DFT results

We ran DFT (PBEsol) on monoclinic Ti3PtSi4 [Pm] (+1% (001) biaxial strain) and found that its longest center-to-vertex distance in the Si coordination polyhedron is 2.744 Å and its strain component in the direction normal to (001) is -1.347 %.
When orthorhombic ordered NiGe0.5Si0.5 [Pmn21] (uniaxially strained by +1.5% along [100]) is calculated with DFT (PBE), the longest center-to-vertex distance in the Si coordination polyhedron is 2.438 Å and the strain averaged over the two transverse directions is -0.585 %.